Calculated properties

[r2SCAN] LuCu (space group Pm-3m): average volume per atom = 19 A^3/atom
[r2SCAN] SrGe3 (space group P63/mmc): average volume per atom = 24 A^3/atom